DFT results

When AlNb2Mo2W in #8 is calculated with r2SCAN, the bulk modulus is 214 GPa.
When Cs3SeO4H in #215 is calculated with AM05, the bulk modulus is 17 GPa.
We ran rVV10 on WMo3S8 in #187 and found that its bulk modulus is 58 GPa.
When Al7P2As2Sb3 in #160 is calculated with PBEsol, the bulk modulus is 65 GPa.
When K2SCl4IBr in #79 is calculated with PBEsol, the bulk modulus is 13 GPa.
When Ca2HfZrP4 in #10 is calculated with PET-MAD-S 1.6 (machine-learned potential), the bulk modulus is 84 GPa.
When Sc3BiSe4Te2 in #8 is calculated with rVV10, the bulk modulus is 34 GPa.
When Cs4I3F in Pm-3m is calculated with LDA, the bulk modulus is 14 GPa.
We ran PBEsol on Fe7Pt in #229 and found that its bulk modulus is 202 GPa.
When Sr3CaAg8 in #8 is calculated with PBEsol, the bulk modulus is 52 GPa.
We ran PET-OMAD-S (machine-learned potential) on YSn3Sb4 in #221 and found that its bulk modulus is 53 GPa.
When CdAgRhH6 in F-43m is calculated with PBEsol, the bulk modulus is 83 GPa.
We ran PET-MAD-S 1.6+D3(BJ) (machine-learned potential) on tristrontium aluminate in #139 and found that its bulk modulus is 131 GPa.
When TaCoIr2 in #119 is calculated with MACE-MPA-0 (machine-learned potential), the bulk modulus is 276 GPa.
We ran PBEsol on NiGaP in #216 and found that its bulk modulus is 139 GPa.
We ran PBEsol on ScAl2Si2 in #164 and found that its bulk modulus is 86 GPa.